Computed values

[r²SCAN] LaY3O6 (Ia-3), at 600 K: frequency below which heat is carried (50%) = 51 cm-1, frequency below which heat is carried (90%) = 136 cm-1
[r2SCAN+U] ZrNiTeO6 (P-31c), calculated at 300 K: frequency below which heat is carried (50%) = 64 cm-1, frequency below which heat is carried (90%) = 259 cm-1
[r²SCAN] AgZn2AlO4 (silver zinc aluminum oxide) (I-42m), calculated at 600 K: frequency below which heat is carried (50%) = 89 cm-1, frequency below which heat is carried (90%) = 190 cm-1
[r²SCAN] Ga2AlN3 (gallium aluminum nitride) (Imm2), calculated at 300 K: frequency below which heat is carried (50%) = 109 cm-1, frequency below which heat is carried (90%) = 205 cm-1
[r²SCAN] Be2Ge2As3P (C2), calculated at 300 K: frequency below which heat is carried (50%) = 65 cm-1, frequency below which heat is carried (90%) = 117 cm-1
[r2SCAN+rVV10] Hg2SiTe4 (I-4), at 300 K: frequency below which heat is carried (50%) = 18 cm-1, frequency below which heat is carried (90%) = 40 cm-1
[r2SCAN+rVV10] HgZnTe2 (Pmn21), at 300 K: frequency below which heat is carried (50%) = 44 cm-1, frequency below which heat is carried (90%) = 80 cm-1
[r²SCAN] Hf5Si4 (hafnium silicide) (P4_12_12), calculated at 300 K: frequency below which heat is carried (50%) = 53 cm-1, frequency below which heat is carried (90%) = 78 cm-1
[r2SCAN+U] MnAlO5P (P2_1/c), calculated at 300 K: frequency below which heat is carried (50%) = 59 cm-1, frequency below which heat is carried (90%) = 185 cm-1
[r2SCAN+rVV10] LaEuI4 (C2/c), at 300 K: frequency below which heat is carried (50%) = 27 cm-1, frequency below which heat is carried (90%) = 81 cm-1
[r²SCAN] Lu7YO12 (lutetium yttrium oxide) (I2_12_12_1), calculated at 300 K: frequency below which heat is carried (50%) = 48 cm-1, frequency below which heat is carried (90%) = 96 cm-1
[r2SCAN+rVV10] ScSbS3 (P21/m), at 300 K: frequency below which heat is carried (50%) = 40 cm-1, frequency below which heat is carried (90%) = 128 cm-1
[r²SCAN] Ca2MgBiN (calcium magnesium bismuth nitride) (P4/mmm), calculated at 600 K: frequency below which heat is carried (50%) = 62 cm-1, frequency below which heat is carried (90%) = 264 cm-1
[r2SCAN+U] In3CrO6 (indium chromium oxide) (R-3), calculated at 600 K: frequency below which heat is carried (50%) = 56 cm-1, frequency below which heat is carried (90%) = 121 cm-1
[r²SCAN] SrSnTeO6 (P312), at 300 K: frequency below which heat is carried (50%) = 70 cm-1, frequency below which heat is carried (90%) = 167 cm-1
[r2SCAN+rVV10] HgBeTe2 (mercury beryllium telluride) (Cm), calculated at 300 K: frequency below which heat is carried (50%) = 24 cm-1, frequency below which heat is carried (90%) = 83 cm-1
[r2SCAN+rVV10] β-TeO2, calculated at 600 K: frequency below which heat is carried (50%) = 46 cm-1, frequency below which heat is carried (90%) = 282 cm-1